Task: estimate the vdW-DF-cx result for B1 Co6 Ge2 (space group #189).
Answer: magnetic moment 0.6 μB per atom